Calculated properties

At the r2SCAN on HSE06 geometries level, substitutional oxygen on the arsenic site (OAs) in GaAs (gallium arsenide) (charge 0, spin 1/2, about C3v symmetry, nucleus: As with 4 Ga at 2.45 to 2.46 Å, 10.08 Å from the atom with the most spin, mean of 3 alike) (remark: this charge is never the stable one; the sign means little, as η is near 1) shows a ⁷⁵As nuclear quadrupole coupling constant of -2.24 MHz.